Computed values

At the LAK on r2SCAN geometries level, an O atom (bonded to 2 In and 1 Zn at 1.88 to 2.12 Å) in amorphous InGaZnO4 of low density (5.24 g/cm³) (defect-free, quenched sample 1) (remark: such values missed their lab check; a learned potential made the glass) shows a ¹⁷O quadrupolar coupling constant C_Q of 3.61 MHz.